Computed values

Compound; Symmetry; System; Functional; Result
ordered Ge0.125Si0.875; R3; -; LDA; electronic DOS in a window of about ±0.2 eV centered on the Fermi energy 0.107 states/eV per atom
praseodymium sesquioxide (Pr2O3); P-3m1; +0.5% [0001] uniaxial strain; WC; "electronic DOS in a window of about ±0.2 eV centered on the Fermi energy 1.900 states/eV per atom; spin polarization around the Fermi energy 100 %; largest local spin magnetic moment μ_spin 1.907 μ_B"
CoAuCu2Sn4; P2/m; ε_biax = -1% in the (001) plane; SCAN; electronic DOS in a window of about ±0.2 eV centered on the Fermi energy 0.440 states/eV per atom
ordered TiS1.5Se0.5; P3m1; ε_biax = -2.4% in the (0001) plane; PBE+D3(BJ); "electronic DOS in a window of about ±0.2 eV centered on the Fermi energy 0.288 states/eV per atom; total energy per atom referenced to zero strain 11.47 meV/atom; ⟨σ_∥⟩ (tension positive) -3.943 GPa"
WTaS4; P-6m2; constrained to the WReS4 lattice; rev-vdW-DF2; electronic DOS in a window of about ±0.2 eV centered on the Fermi energy 0.389 states/eV per atom
SrPbP; P-6m2; -; GGA-PBE; "electronic DOS in a window of about ±0.2 eV centered on the Fermi energy 0.329 states/eV per atom; average Fermi velocity 6.610 10⁵ m/s"
D022 VNi3; -; P = 3 GPa; GGA-PBEsol; "electronic DOS in a window of about ±0.2 eV centered on the Fermi energy 0.649 states/eV per atom; average Fermi velocity 2.776 10⁵ m/s"
Ta2Si3C5; I-4m2; -; r²SCAN; electronic DOS in a window of about ±0.2 eV centered on the Fermi energy 0.409 states/eV per atom